Calculated properties

Cl at the Σ7 (0001) twist grain boundary in hcp Ru, substituting for Ru, 2.26 solute atoms per nm²
functional: r2SCAN
remark: the solute changed the boundary's structure
min. Cl-Ru interatomic distance, d_min: 2.32 Å
QTAIM (Bader) atomic charge of the Cl solute: -0.52 e
increase in normal expansion over the pure, solute-free grain boundary: 0.07 Å

H interstitial in amorphous In-Hf-Zn-O (In:Hf:Zn = 3:1:2), N = 145 atoms, sample 5
functional: HSE06 (relaxed in HSE06) + transition-state theory with r2SCAN prefactors
remark: a learned potential made the glass; the activation energy is too high, to judge by measurements on In-Ga-Zn oxides
base-10 logarithm of the defect diffusivity in cm²/s at 100 °C in the +1 charge state: -18.3
base-10 logarithm of the defect diffusivity in cm²/s at 200 °C in the +1 charge state: -14.8
base-10 logarithm of the defect diffusivity in cm²/s at 300 °C in the +1 charge state: -12.6
base-10 logarithm of the defect diffusivity in cm²/s at 400 °C in the +1 charge state: -11.0

the aqueous cleavage of the Al-O bond of Al(OH)2(H2O)-OSi(OH)3 (a cluster model of a silicate of Al) by HBr, 3 further explicit waters, etchant at 1 mol/L, its parts already together, a path on which the metal first binds the new group
functional: ωB97M-V/C-PCM//B3LYP-D4
remark: this method missed its lab check; includes the metal's uptake of water; the metal may hold too few waters; forms with a further bridge, which can be much lower, were left out
Gibbs energy change ΔG for forming the prereaction complex from the separated reactants at 25 °C: -53.7 kJ/mol

H-saturated Ge(100)-(2×1) dimer surface, one H per dimer atom, reaction Ge-H* + SiH3(NiPr2) → Ge-NiPr2* + SiH4 (ligand's swap with surface hydrogen), 1.28 nm² supercell
functional: r2SCAN+rVV10
remark: not checked against measurements
energy of adsorption before reaction, with negative values for bound states: -0.48 eV
energy of reaction between isolated reactants and isolated products: 0.50 eV
energy of reaction from isolated reactants to isolated products, at the best site identified: 0.12 eV
ΔE_rxn from the separated reactants to the adsorbed products, prior to desorption: 0.25 eV
E_des of the gaseous product: 0.25 eV